DFT results

When a neutral As vacancy in BeSiAsP (Cc) (arsenic-rich environment) is calculated with r2SCAN, the formation enthalpy is 3.4 eV.
When Zr on Sc's site in ScI3 (R-3) (in the growth that favours it most) is calculated with r2SCAN+rVV10 with HSE06 band edges, the ΔE_f(q = +1) with the Fermi energy at the VBM is -1.52 eV, the ΔE_f(q = 0) with the Fermi energy at the VBM is 0.40 eV and the ΔE_f(q = -1) with the Fermi energy at the VBM is 3.02 eV.